Computed values

WPt5 (P-62m, hexagonal), +1% uniaxial strain along [1-100]; LDA; density of states within about 0.2 eV of the Fermi level 1.100 states/eV per atom